DFT results

the transition state for gas-phase ligand exchange between NiHCl and SiH₄ to give NiH₂ and SiH₃Cl (on the triplet surface) was studied in ωB97X-D3(BJ), where its Ni-Cl distance (breaking bond) equals 2.27 Å, its MBO(Ni–Cl) for the breaking bond equals 0.53, its Si-H distance (breaking bond) equals 1.72 Å, its MBO(Si–H) for the breaking bond equals 0.47, its Ni-H distance (forming bond) equals 1.62 Å and its Mayer bond order (MBO) of the Ni–H bond being formed equals 0.48.